Simulation summary

According to r2SCAN+rVV10 on rescaled PBEsol geometries, adsorbed atomic S on the (111) surface of Ag (Fm-3m) (close-packed A step (square microfacet), unreconstructed vicinal (557) surface, terrace width 14.1 Å, one S per 8.6 Å of step length) (remark: not checked against measurements; sensitive to the k-mesh) has a step-edge binding energy E_b (most favourable terrace site to most favourable step site, positive for attraction to the step) of 0.31 eV, a change in step formation energy per unit length when S moves from a terrace site to a step site of -36 meV/Å, a base-10 logarithm of the occupation of the most favourable step site relative to the most favourable terrace site (dilute Boltzmann approximation, 25 °C) of 5.2, a base-10 logarithm of the occupation of the most favourable step site relative to the most favourable terrace site (dilute Boltzmann approximation, 200 °C) of 3.3 and a base-10 logarithm of the occupation of the most favourable step site relative to the most favourable terrace site (dilute Boltzmann approximation, 400 °C) of 2.3.
According to r2SCAN+rVV10 on rescaled PBEsol geometries, the solute In on the (0001) surface of Ru (P63/mmc) (unreconstructed vicinal (01-19) surface, close-packed A-type step (square microfacet), alternating A and B steps, average terrace width 10.5 Å, one In per 8.1 Å of step length) (remark: not checked against measurements) has a step-edge binding energy E_b (most favourable terrace site to most favourable step site, positive for attraction to the step) of 0.26 eV, a change in step formation energy per unit length when In moves from a terrace site to a step site of -32 meV/Å, a base-10 logarithm of the occupation of the most favourable step site relative to the most favourable terrace site (dilute Boltzmann approximation, 25 °C) of 4.4, a base-10 logarithm of the occupation of the most favourable step site relative to the most favourable terrace site (dilute Boltzmann approximation, 200 °C) of 2.8 and a base-10 logarithm of the occupation of the most favourable step site relative to the most favourable terrace site (dilute Boltzmann approximation, 400 °C) of 1.9.
At the GGA-PBEsol level, the solute Sn on the (111) surface of Cu (Fm-3m) (close-packed B step (triangular riser) of the non-reconstructed (332) vicinal face, 11.7 Å terrace width, Sn line density 1 per 7.6 Å of step) (remark: not checked against measurements; sensitive to the k-mesh) shows a step-edge binding energy E_b (most favourable terrace site to most favourable step site, positive for attraction to the step) of 0.24 eV, a change in step formation energy per unit length when Sn moves from a terrace site to a step site of -31 meV/Å, a base-10 logarithm of the occupation of the most favourable step site relative to the most favourable terrace site (dilute Boltzmann approximation, 25 °C) of 4.0, a base-10 logarithm of the occupation of the most favourable step site relative to the most favourable terrace site (dilute Boltzmann approximation, 200 °C) of 2.5 and a base-10 logarithm of the occupation of the most favourable step site relative to the most favourable terrace site (dilute Boltzmann approximation, 400 °C) of 1.8.
According to GGA-PBEsol, adsorbed atomic S on the (111) surface of Pt (Fm-3m) (close-packed B step (triangular riser) of the non-reconstructed (332) vicinal face, 12.8 Å terrace width, S line density 1 per 8.3 Å of step) (remark: not checked against measurements) has a step-edge binding energy E_b (most favourable terrace site to most favourable step site, positive for attraction to the step) of 0.18 eV, a change in step formation energy per unit length when S moves from a terrace site to a step site of -22 meV/Å, a base-10 logarithm of the occupation of the most favourable step site relative to the most favourable terrace site (dilute Boltzmann approximation, 25 °C) of 3.0, a base-10 logarithm of the occupation of the most favourable step site relative to the most favourable terrace site (dilute Boltzmann approximation, 200 °C) of 1.9 and a base-10 logarithm of the occupation of the most favourable step site relative to the most favourable terrace site (dilute Boltzmann approximation, 400 °C) of 1.3.